Calculated properties

CaScTiPt2 in I-4m2 by DFT-r2SCAN => optical dielectric constant (real part, 633 nm) 1.7, imaginary dielectric function ε_2(633 nm) 16
intermetallic MgZnAl4 in Pmmm by DFT-r2SCAN => optical dielectric constant (real part, 633 nm) -41, imaginary dielectric function ε_2(633 nm) 31
SrScBi2 in R-3m by r²SCAN+rVV10 => optical dielectric constant (real part, 633 nm) 3.9, imaginary dielectric function ε_2(633 nm) 10
lanthanum magnesium germanide (La3Mg2Ge4) in C2/m by DFT-r2SCAN => optical dielectric constant (real part, 633 nm) 10, imaginary dielectric function ε_2(633 nm) 20
intermetallic SrNi2In in R-3m by DFT-r2SCAN => optical dielectric constant (real part, 633 nm) -1.7, imaginary dielectric function ε_2(633 nm) 12
scandium niobium arsenide (ScNbAs) in Pnma by DFT-r2SCAN => optical dielectric constant (real part, 633 nm) 5.5, imaginary dielectric function ε_2(633 nm) 23
intermetallic Mg2Ag6Sn in C2/m by DFT-r2SCAN => optical dielectric constant (real part, 633 nm) -15, imaginary dielectric function ε_2(633 nm) 20
intermetallic VRhPt2 in P4/mmm by DFT-r2SCAN => optical dielectric constant (real part, 633 nm) 0.84, imaginary dielectric function ε_2(633 nm) 46
intermetallic Ca5Au4Zn in P4/mmm by DFT-r2SCAN => optical dielectric constant (real part, 633 nm) -5.8, imaginary dielectric function ε_2(633 nm) 3.6
intermetallic Sr3PtCu in P21/m by DFT-r2SCAN => optical dielectric constant (real part, 633 nm) -2.0, imaginary dielectric function ε_2(633 nm) 10
intermetallic PdAg2Au in P4/mmm by DFT-r2SCAN => optical dielectric constant (real part, 633 nm) -10, imaginary dielectric function ε_2(633 nm) 13
yttrium rhodium phosphide (YRh6P4) in P-6 by DFT-r2SCAN => optical dielectric constant (real part, 633 nm) 12, imaginary dielectric function ε_2(633 nm) 20
barium palladium platinum arsenide (Ba2Pd3PtAs4) in P-4m2 by DFT-r2SCAN => optical dielectric constant (real part, 633 nm) -4.7, imaginary dielectric function ε_2(633 nm) 7.9
Nb4AuB2S in P-6m2 by DFT-r2SCAN => optical dielectric constant (real part, 633 nm) -1.1, imaginary dielectric function ε_2(633 nm) 14
CuPdTe4 in P2/m by r²SCAN+rVV10 => optical dielectric constant (real part, 633 nm) -6.3, imaginary dielectric function ε_2(633 nm) 16
YNi3AlB in P6/mmm by DFT-r2SCAN => optical dielectric constant (real part, 633 nm) -2.0, imaginary dielectric function ε_2(633 nm) 14